Simulation summary

| Compound | System | Method | Remark | Result |
|---|---|---|---|---|
| reduced-density amorphous InGaZnO₄ (ρ = 5.24 g cm⁻³) | O atom (bonded to 2 In and 1 Zn; 3.14 Å from the defect) at interstitial H (charge -1; as H on metal; nearest metals Zn at 1.6 Å, Zn at 1.7 Å, Ga at 2.7 Å, Zn at 3.1 Å and In at 3.1 Å) | HSE06 on r2SCAN geometries | such values missed their lab check; a learned potential made the glass; usually not the lowest form at this charge | nuclear quadrupole coupling constant C_Q of ¹⁷O 4.70 MHz |
| Si₃₆F₈O₆₈ model of FSG (SiOF) containing 7 atom % F | reaction Si-O + HCl → Si-Cl + H-O of one molecule with one Si-O bond, transition state for one 1.62 Å Si–O bond chosen for a low TS energy, attacked Si bonded to 4 O, leaving O bonded to 2 Si with a bond angle of 131° | r2SCAN+rVV10 | the glass is a bond-switching model; leaves out any barrier to the bond's final parting; a higher saddle may lie on the way | Bader atomic charge Q of the attacked silicon centre 3.23 e; leaving O Bader charge -1.56 e; q_Bader(Cl of the molecule) -0.72 e; Bader effective charge of the H atom that undergoes transfer 0.68 e |
| Be-doped rocksalt Al₀.₇₅Sc₀.₂₅N with 18.8% cation substitution and charge-compensating vacancies on 6.25% of the nitrogen sites | fully relaxed, single Al₂₇Sc₁₂Be₉N₄₅ SQS | DFT (LDA) | not checked against measurements | a-axis lattice constant 4.132 angstrom |
| amorphous TiO₂ with 4.1 OH/nm² | reaction O-H* + MoOCl4 → O-MoOCl3* + HCl, lateral cell area 1.46 nm², under 10 Pa of gas | transition-state theory on r2SCAN+rVV10 | this method missed its lab check on sticking probabilities; a lower path may exist; one patch of a glass that a learned potential made; with estimated vibrations | log10(r_net / s⁻¹) per site at 150 °C, competing reactions neglected 4.2; log10(r_net / s⁻¹) per site at 250 °C, competing reactions neglected 4.1; log10(r_net / s⁻¹) per site at 350 °C, competing reactions neglected 4.0; log10(r_net / s⁻¹) per site at 450 °C, competing reactions neglected 3.6 |